Formula; Symmetry; Functional; Mean density of states in a window of roughly ±0.4 eV centred on EF [states/eV per atom]
Cu1 Mo1 Nb2; P4/mmm; BEEF-vdW; 0.804